DFT results

At the HSE06 level, the point defect Sr(In) in rhombohedral GaInZnO4 [R3m] (atoms exchanged with reservoirs of the pure elements) (remark: not checked against measurements) shows an E_f(q = +1, EF = E_VBM) of -0.18 eV.
According to r2SCAN with HSE06 band edges, the point defect Sr(Zn) in ZnSe (optimal growth conditions for doping, Sr at -3.01 eV and Zn at 0 eV on a chemical-potential scale where the pure elements are 0) (remark: not converged with the cell's size; not checked against measurements) has an E_f(q = 0, EF = E_VBM) of 2.02 eV and a midgap formation energy of 2.02 eV.
At the r2SCAN with HSE06 band edges level, Nb on Mg's site in MgAl2O4 spinel [Fd-3m] (in the growth that favours it most, with chemical potentials relative to the elements of -0.27 eV for Nb and -2.07 eV for Mg) (remark: not checked against measurements) shows an E_f(q = +2, EF = E_VBM) of -5.60 eV, an E_f(q = +1, EF = E_VBM) of -1.71 eV, an E_f(q = 0, EF = E_VBM) of 4.46 eV, an E_f(q = -1, EF = E_VBM) of 11.63 eV, an E_f(q = -2, EF = E_VBM) of 18.79 eV and a midgap formation energy of 1.58 eV.
At the r2SCAN with HSE06 band edges level, the point defect P(i) in cubic ordered Mg0.125Zn0.875Se [F-43m] (chemically ordered alloy, growth conditions giving the lowest formation energy, Δμ(P) = 0 eV with respect to elemental P) (remark: a lower state may be missing; not checked against measurements) shows an E_f(q = +2, EF = E_VBM) of 1.82 eV, an E_f(q = +1, EF = E_VBM) of 1.99 eV, an E_f(q = 0, EF = E_VBM) of 3.24 eV, an E_f(q = -1, EF = E_VBM) of 4.92 eV and a midgap formation energy of 3.24 eV.
According to r2SCAN with HSE06 band edges, the point defect Pd(Ga) in monoclinic ordered Ga0.125Al0.875N [Cm] (ordered alloy, under the most favorable growth conditions for the defect, Δμ_Pd = -1.05 eV and Δμ_Ga = -0.27 eV relative to the elemental phases) (remark: the defect may not keep this charge in a larger cell; an unsure finite-size correction; not checked against measurements) has an E_f(q = +3, EF = E_VBM) of 4.62 eV.
According to r2SCAN with HSE06 band edges, the point defect Al(La) in C-type La2O3 (24d Wyckoff site, 6 O neighbors at an average of 2.45 Å, most favourable growth conditions, Δμ_Al = -7.23 eV and Δμ_La = -7.53 eV relative to the elemental phases) (remark: not checked against measurements) has an E_f(q = +2, EF = E_VBM) of 0.49 eV, an E_f(q = +1, EF = E_VBM) of 1.81 eV, an E_f(q = 0, EF = E_VBM) of 2.67 eV, an E_f(q = -1, EF = E_VBM) of 7.21 eV, an E_f(q = -2, EF = E_VBM) of 12.02 eV and a midgap formation energy of 2.67 eV.
According to r2SCAN+rVV10 with HSE06 band edges, the point defect Nb(Ge) in triclinic ordered GeSe0.75S0.25 [P-1] (ordered alloy, Wyckoff 2i, coordinated by 1 S and 2 Se at an average distance of 2.53 Å, most favourable growth limit, chemical potentials relative to the elemental phases of -2.6 eV (Nb) and 0 eV (Ge)) (remark: the defect may not keep this charge in a larger cell; not checked against measurements) has an E_f(q = +3, EF = E_VBM) of 2.06 eV and an E_f(q = -3, EF = E_VBM) of 6.60 eV.
At the r2SCAN with HSE06 band edges level, N on Sb's site in Al8SbAs7 [F-43m] (an ordered alloy, in the growth that favours it most, with chemical potentials relative to the elements of -2.71 eV for N and 0 eV for Sb) (remark: the defect may not keep this charge in a larger cell; not checked against measurements) shows an E_f(q = -1, EF = E_VBM) of 3.94 eV.
According to HSE06, the point defect Cr(i) in orthorhombic Sb2Se3 (atoms exchanged with reservoirs of the pure elements) (remark: a lower state may be missing; a hybrid suits this metal reservoir poorly; not checked against measurements) has an E_f(q = -3, EF = E_VBM) of 4.31 eV and an E_f(q = -4, EF = E_VBM) of 5.70 eV.
At the r2SCAN with HSE06 band edges level, the point defect P(O) in rhombohedral ordered PbZr0.5Ti0.5O3 [R3m] (site 9b, coordination shell 1 Zr + 1 Ti + 1 Pb, d_avg = 2.19 Å, growth where it forms most readily, μ_P − μ_P(element) = -3.52 eV, μ_O − μ_O(element) = -2.49 eV) (remark: not checked against measurements) shows an E_f(q = +6, EF = E_VBM) of -6.05 eV and an E_f(q = +3, EF = E_VBM) of 0.03 eV.
According to r2SCAN with HSE06 band edges, the point defect Be(Hf) in ordered Hf0.5Zr0.5O2 [P-1] (ordered alloy, under the most favorable growth conditions for the defect, Δμ_Be = -4.85 eV and Δμ_Hf = -9.21 eV relative to the elemental phases) (remark: not checked against measurements) has an E_f(q = +2, EF = E_VBM) of 2.52 eV, an E_f(q = +1, EF = E_VBM) of 3.52 eV, an E_f(q = -2, EF = E_VBM) of 6.95 eV and a midgap formation energy of 1.57 eV.
According to r2SCAN+rVV10 with HSE06 band edges, the point defect C(Sb) in cubic ordered AlSb0.75As0.25 [P-43m] (ordered alloy, under the most favorable growth conditions for the defect, Δμ_C = 0 eV and Δμ_Sb = -0.09 eV relative to the elemental phases) (remark: not checked against measurements) has an E_f(q = -1, EF = E_VBM) of 2.20 eV and a midgap formation energy of 1.49 eV.